First-principles data

r²SCAN predicts that an In atom (with a share of the trapped electrons; neighbours O at 2.15, 2.26 and 2.30 Å; nearest metal In at 2.97 Å; 2.27 Å from the defect) at an O vacancy holding one H (charge -1; as H on metal; the missing O was bonded to 2 In and 2 Zn; nearest metals Zn at 2.1 Å, In at 2.2 Å, In at 2.3 Å, Zn at 2.3 Å and Ga at 3.4 Å) in amorphous InGaZnO4 with a low mass density of 5.24 g cm⁻³ (remark: such values missed their lab check, which had only other elements; a learned potential made the glass; it may ionize in a larger cell; metals trap two of the electrons, and in HSE06 such forms are almost never as stable as charge +1; the sign means little, as η is near 1) has a quadrupole coupling C_Q of ¹¹⁵In of 361 MHz and a field-gradient asymmetry η of 0.89.